[DFT-r2SCAN] YMgSn2 [I-42m]: Sn–Sn nearest-neighbor distance = 2.95 Å, Mg–Sn nearest-neighbor distance = 3.02 Å, Y–Sn nearest-neighbor distance = 3.13 Å